First-principles data

r2SCAN+D3(BJ) gives AlLu3C2F4 in Cm, #8 (at the lattice parameters of Lu3ScC2F4) a mean clamped-ion dielectric constant of 4.835 and a direction-averaged n(0) of 2.199.
r2SCAN+D3(BJ) gives Mg2SiO4 (dimagnesium silicate) in Cmc21, #36 ((001)-plane biaxial strain: -1.2%) a mean clamped-ion dielectric constant of 3.070 and a direction-averaged n(0) of 1.752. In experiments on unstrained Mg2SiO4 (forsterite, Pnma), the refractive index is 1.63 (at 589 nm, anisotropic crystal).
PBEsol predicts that ordered Sc0.5In0.25Al0.25N in Cmmm, #65 (remark: doubtful) has a mean clamped-ion dielectric constant of 10.08 and a direction-averaged n(0) of 3.175.
PBEsol+D3(BJ)-ATM predicts that MgRbH2F in P4/mmm, #123 has a mean clamped-ion dielectric constant of 3.163, a direction-averaged n(0) of 1.778 and a birefringence Δn (ne − no) of -0.092.